a two-atom system of uncharged Sr and Pt in free space (ΔE = E_pair − ΣE_atom, lowest electronic state identified) was studied in scalar-relativistic Hartree-Fock (remark: not checked against measurements; lacks spin-orbit coupling, which matters here), where its interatomic potential at 1.8 Å equals 5.708 eV, its interatomic potential at 2 Å equals 1.877 eV and its interatomic potential at 2.2 Å equals 0.300 eV.
InP (F-43m) with S on 6.25% of the P sites (1.2×10²¹ cm⁻³) (periodic array of neutral dopants, at the undoped r2SCAN+rVV10 lattice, no spin-orbit coupling) was studied in TASK on r²SCAN geometries (remark: not checked against measurements; the band is ill-defined at some k-points), where its v_doped/v_undoped (band velocity at the Fermi surface, supercell folding corrected) equals 0.97, its unfolded spectral weight at the Fermi wave vector kF equals 77 %, its S band character at EF equals 6.1 % and its contribution of the replaced host atom to the band at the Fermi surface before doping equals 2.9 %.
Within HSE06 at r²SCAN's lattice, C on O's site next to F on O's site in monoclinic HfO2 (P21/c) (charge +2, at a 3-fold site of O, C1 symmetry, local vibrational mode: the only one, mainly a stretch of O-C) (remark: its lab check passed, but had no case like this) is found to have a vibrational frequency in the harmonic approximation of 949 cm⁻¹.
Within r²SCAN+rVV10, pseudomorphic V on Al(110) is found to have a misfit strain εm, fcc (110) reference at equal volume per atom (tensile positive) of 6.4 %.
the Σ5 (210)[001] symmetric tilt grain boundary in fluorite NiSi2 was studied in DFT (r2SCAN) (remark: not checked against measurements; a lower structure may exist), where its GB energy equals 0.953 J/m^2 and its excess volume divided by interface area, δV equals 0.22 Å.
gaseous SiMe(OEt)2⁺ (singlet, cation of: diethoxo(methyl)silicon) was studied in ωB97X-D3(BJ), where its Hirshfeld atomic charge of Si equals 0.75 e, its charge on the methyl ligand from Hirshfeld population analysis equals 0.13 e and its Hirshfeld charge on each ethoxo ligand equals 0.06 e.
An O atom (bonded to 2 In and 2 Zn; 3.32 Å from the defect) at interstitial H (charge -1; as a hydroxyl; nearest metals Zn at 2.5 Å, In at 2.7 Å, In at 2.7 Å, Zn at 3.1 Å and In at 3.3 Å) in a-InGaZnO4 at a low density of 5.24 g/cm³ was studied in LAK on r²SCAN geometries (remark: such values missed their lab check; a learned potential made the glass; it may ionize in a larger cell; metals trap two of the electrons, and in HSE06 such forms are almost never as stable as charge +1; includes a lasting rearrangement of the glass), where its ¹⁷O quadrupolar coupling constant C_Q equals 3.73 MHz.
the gas-phase reaction Ru(EtCp)(dmpd) + Si(OH)(NH2)3 → Ru(OSi(NH2)3)(EtCp) + Hdmpd (second reactant: a molecular model of a silanol on nitride; surface modeled: silicon nitride; Hdmpd: 2,4-dimethyl-1,3-pentadiene, dmpd: 2,4-dimethylpentadienyl) was studied in ωB97X-D3(BJ), where its entropy of activation at 298 K with respect to the free reactants (singlet channel, 1 bar standard state) equals -198.8 J/(mol K) and its ZPE(TS) − ΣZPE(isolated reactants) for the singlet path equals -10.1 kJ mol⁻¹.
La on the Zr site in ordered Hf0.5Zr0.5O2 (Pc, #7) (polar orthorhombic phase, Hf and Zr in alternate (001) planes, charge +2, spin 3/2, about C1 symmetry, nucleus: O with 1 O at 2.09 Å, 2 Zr at 2.20 to 2.27 Å and 2 Hf at 2.21 to 2.32 Å, 6.37 Å from the atom with the most spin) was studied in r²SCAN on HSE06 geometries (remark: a lower, rearranged state exists; the ground state is unsure; the defect's images may have set the spin's place), where its ¹⁷O quadrupolar coupling constant CQ equals -5.86 MHz and its integrated spin magnetization in the atom's Voronoi volume equals 0.376 electrons.
gaseous AgCl(CNMe) (name: chloro(methyl isocyanide)silver) was studied in B2GP-PLYP-D3(BJ)//ωB97X-D3(BJ) (remark: not checked against measurements), where its VIE equals 9.12 eV, its adiabatic ionization potential equals 9.09 eV, its adiabatic electron affinity equals 0.53 eV and its anion vertical detachment energy equals 1.66 eV.
GaN (P63mc) with Cd on 6.25% of the Ga sites (2.7×10²¹ cm⁻³) (periodic array of neutral dopants, at the undoped r2SCAN lattice, no spin-orbit coupling) was studied in HSE06 on r²SCAN geometries (remark: not checked against measurements; its carriers are neither clearly free nor bound; the valence band edge is ill-defined), where its doping-induced shift of the lowest level of the split valence band edge (minority spin) equals -0.160 eV, its share of the valence-band-edge spectral weight in its lowest-energy split component (minority spin) equals 63 %, its energy shift on doping of the second-lowest component of the split valence band maximum in the minority-spin channel equals 1.106 eV and its spectral weight of the 2nd-lowest sublevel of the split VB edge for minority spin equals 30 %.
Hf on the B site in zinc-blende boron phosphide (F-43m, #216) (charge state +1, off-center Hf, free-carrier scattering neglected) was studied in PBEsol (partly with r²SCAN force constants) + T-matrix and Boltzmann transport (remark: the same calculation in r2SCAN missed its lab check on dopants that give free carriers; rough, as it's largely extrapolated to long waves; from a small supercell, whose images affect the defect strongly), where its phononic thermal conductivity at room temperature with 1 × 10²¹ defects per cubic centimetre equals 24.9 W/mK.
N on Te's site beside a vacancy of Te in the same plane in free-standing monolayer 2H-MoTe2 was studied in r²SCAN+rVV10 + SOC (remark: such values missed their lab check), where its double acceptor level (-/2-) above Ev equals 1.52 eV, its double acceptor level (-/2-) below Ec equals -0.48 eV and its CTL (-1/-2) w.r.t. vacuum equals -3.43 eV.
the gas-phase reaction SiMe3(vinyl) → SiHMe3 + C2H2 was studied in ωB97M-V//PBE0-D3(BJ) (remark: not checked against measurements), where its enthalpy of activation, ΔH‡, at T = 298 K for one step equals 367.6 kJ mol⁻¹, its Gibbs free energy of activation at 298 K and 1 bar (one step) equals 366 kJ mol⁻¹, its Gibbs free energy of activation at 500 K and 1 bar (one step) equals 364 kJ mol⁻¹ and its Gibbs free energy of activation at 700 K and 1 bar (one step) equals 363 kJ mol⁻¹.
Within optB88-vdW//rev-vdW-DF2, the elementary step CH3C(CH)(CH3)NH2* + O* → CH3C(C)(CH3)NH2* + OH* on Ru(0001) (remark: not checked against measurements) is found to have a reaction energy for separately adsorbed reactants and products of 0.19 eV.
An O atom (bonded to 3 Ga; 3.26 Å from the defect) at interstitial H (charge -1; as a hydroxyl; nearest metals Ga at 2.5 Å, Ga at 2.6 Å, Ga at 2.6 Å, Ga at 2.7 Å and Ga at 2.8 Å) in amorphous gallium-zinc oxide (5:1 Ga:Zn) was studied in HSE06 on r²SCAN geometries (remark: such values missed their lab check; a learned potential made the glass; metals trap two of the electrons, and in HSE06 such forms are almost never as stable as charge +1), where its ¹⁷O quadrupolar coupling constant C_Q equals 4.71 MHz.
B_i diffusion in ruthenium monosilicide (Pm-3m, #221) was studied in RPBE + harmonic transition-state theory on rescaled r²SCAN geometries and vibrations (remark: not checked against measurements; most of the impurity would be trapped at vacancies, so a measured diffusivity would be lower), where its log₁₀ D (D in m²/s) at 100 °C equals -25.9, its log₁₀ D (D in m²/s) at 400 °C equals -17.1, its log₁₀ D (D in m²/s) at 800 °C equals -12.9, its effective activation energy of diffusivity, −kB d(ln D)/d(1/T), at 400 °C equals 1.48 eV and its log10 D0 (D0 in m²/s, T = 400 °C) equals -6.0.
Within r²SCAN+rVV10, a substrate-free cubic CeO2 film (Fm-3m fluorite phase, (100) orientation, 2 cation layers) (adsorbate-free) (remark: not checked against measurements; it may have no barrier to the lower form; only metastable) is found to have a modulus of the in-plane polar displacement uIP (cations relative to anions, slab centre) of 0.095 Å and an out-of-plane polar displacement of cations relative to anions at the film centre (magnitude) of 0.011 Å.
the reaction SiN* → N* + Si* on Si-terminated Mo3Si(110) was studied in rev-vdW-DF2, where its breaking N-Si bond distance at the TS equals 2.50 Å, its imaginary frequency of the transition state (magnitude, rigid slab) equals 74 cm⁻¹, its q_ads(TS), net Bader charge equals -1.56 e and its zero-point vibrational energy correction to the forward reaction barrier equals -0.03 eV.
Within rev-vdW-DF2, flake-C10 adsorbed on Ir(211) (flake-C10: two fused rings of six bare carbon atoms) is found to have a q_ads (Bader) of -1.25 e, an adsorption-induced work function change at a coverage of one adsorbate per 1.82 nm² of -0.06 eV and a maximum harmonic vibrational wavenumber of the adsorbate of 1450 cm⁻¹.
The etch step (*GeH)(*Si)2SiH + HF(g) → (*GeH)(*Si)SiHF + *SiH (HF breaking the Si-Si back bond) on hydrogen-passivated Si0.5Ge0.5(100)-2×1 surface with a single H bonded to every dimer atom (silicon atom with starting bonds of 1.49 Å to hydrogen, 2.35 and 2.36 Å to silicon and 2.46 Å to germanium, losing the 2.36 Å bond, 1.22 nm² simulation cell) was studied in HSE06-D3(BJ)//r²SCAN+rVV10 (remark: r2SCAN+rVV10 missed its lab check on barriers; one random arrangement of the alloy), where its Ea (from the adsorbed state) equals 1.77 eV, its energy of the transition state with respect to the infinitely separated reactants equals 1.58 eV and its activation energy of the reverse reaction equals 2.00 eV.
Within ωB97M-V/C-PCM//B3LYP-D4 with no outer waters, the aqueous-phase ligand exchange equilibrium [Ga(H2O)6]³⁺ + C2H3N3 ⇄ [Ga(C2H3N3)(H2O)5]³⁺ + H2O (ligand, in any protonation state: 1,2,3-triazole) (remark: the same calculation in ωB97M-V/SMD missed its lab check) is found to have a log₁₀ K_bind (25 °C) of 3.7.
Within scalar-relativistic Hartree-Fock, a two-atom system of uncharged Fe and Te in free space (ΔE = E_pair − ΣE_atom, lowest electronic state identified) (remark: not checked against measurements) is found to have an interatomic potential at 0.3 Å of 8476.2 eV, an interatomic potential at 0.35 Å of 5730.3 eV, an interatomic potential at 0.4 Å of 4014.4 eV, an interatomic potential at 0.45 Å of 2900.6 eV, an interatomic potential at 0.5 Å of 2091.9 eV and an interatomic potential at 0.6 Å of 1121.5 eV.
the complexation equilibrium [Co(H2O)6]²⁺ + C2H2O2S²⁻ ⇌ [Co(C2H2O2S)(H2O)4] + 2 H2O in water (ligand, in any protonation state: thioglycolate) was studied in ωB97M-V/SMD//B3LYP-D4 with no outer waters (remark: this method missed its lab check; the method's mean absolute error on like measurements is 8.1 log units), where its log₁₀ K_bind (25 °C) equals 21.4 and its standard Gibbs free energy change for the reaction at 25 °C equals -122.0 kJ mol⁻¹.
Pd on the Si site in alpha-quartz silicon dioxide was studied in DFT (r2SCAN) (remark: the spin is unsure), where its Pd local moment for q = -1 (PAW sphere) equals 0.62 μB and its Pd local moment for q = -3 (PAW sphere) equals 0.75 μB.
The reaction Cl(g) → Cl(surface) on W(110) surface carrying 3.5 adsorbed chlorine atoms per nm², with no termination before adsorption (A = 0.85 nm² per surface cell) was studied in rev-vdW-DF2//r²SCAN+rVV10 (remark: r2SCAN+rVV10 missed its lab check), where its integral reaction energy at this coverage, averaged from zero coverage equals -4.25 eV.
Within r²SCAN (VASP), interstitial Li at the stacking fault (4,1) on (0001) in SiC (P63mc) (4H polytype, Zhdanov numbers counted towards the Si face, charge +1) is found to have a q_Bader(Li) at the lowest-energy site in or beside the fault of 0.8 e, a d_min(Li–C) at the lowest-energy site in or beside the fault of 1.890 Å, a Bader charge of Li far from the fault of 0.8 e and a distance from Li to its nearest C neighbor in the bulk-like region far from the fault of 1.888 Å.
Within B3LYP-D4/C-PCM with no outer waters, the aqueous species Al(C2H6O2)(H2O)5³⁺ (octahedral, singlet, ligand bound by 1 alcohol OH, protonated at alcohol O and coordinated alcohol O; ligand, in any protonation state: ethylene glycol) is found to have a bond length from Al to the ligand's alcohol OH of 1.924 Å, a shortest Al–O(water) distance of 1.879 Å and a d_max(Al–OH2) of 1.910 Å.
the gas-phase electron–BF3(NH3) collision process yielding the BF2(NH3)⁺ fragment ion, a neutral F atom and 2 free electrons was studied in CCSD(T)//ωB97X-D3(BJ) (remark: not checked against measurements; a structure keeps a stray imaginary mode), where its minimum energy thermochemically required for the reaction at 0 K equals 12.74 eV.
aqueous-phase scission by H3PO4 of the Al–O linkage in the [Al(OH)3–OSi(OH)3]⁻ cluster representing a silicate of aluminum (3 additional explicit water molecules, 1 M etchant, pathway in which the metal first binds the incoming group) was studied in ωB97M-V/SMD//B3LYP-D4 (remark: this method missed its lab check; includes the metal's uptake of water; the metal may hold too few waters; forms with a further bridge, which can be much lower, were left out), where its ΔEel(separated reactants → reactant complex) equals -97.6 kJ mol⁻¹, its relative electronic energy of TS1 (Al–O bond forming, separated reactants = 0) equals -78.7 kJ mol⁻¹, its ΔE_elec(separated reactants → IM1, bond unbroken, new metal-bound group other than H2O) equals -122.1 kJ mol⁻¹, its ΔE(TS2, 2 H transfers) relative to separated reactants equals -89.9 kJ mol⁻¹, its electronic energy of the second reaction intermediate referenced to the free reactants (before bond cleavage, metal bearing a new non-water ligand) equals -105.6 kJ mol⁻¹ and its third-step (Al–O bond scission) transition-state electronic energy relative to the reactants at infinite separation equals -90.5 kJ mol⁻¹.
the gas-phase release of a singly charged chlorine cation from MoCl2(OH)⁺ to form MoCl(OH) was studied in ωB97M-V//ωB97X-D3(BJ) (remark: not checked against measurements), where its dissociation energy D_0 equals 8.63 eV.
Within DFT (r2SCAN), an In atom (bonded to 6 O; 3.68 Å from the defect) at an O vacancy holding one H (charge +1; as H on metal; the missing O was bonded to 1 In, 1 Ga and 2 Zn; nearest metals In at 2.0 Å, Zn at 2.3 Å, Zn at 2.4 Å, Ga at 2.7 Å and Zn at 3.5 Å) in a-In–Ga–Zn–O with cation ratio In:Ga:Zn = 1:1:2 (remark: not checked against measurements; a learned potential made the glass; includes a lasting rearrangement of the glass; without the cell's charged background, about 0.2 eV higher per unit of positive charge; with the core hole its sign may differ) is found to have a ΔEB(In 1s, initial state) with respect to the pristine-film In average of -0.15 eV and an In 1s binding energy shift without final-state effects, relative to the same atom in the absence of the defect of 0.09 eV.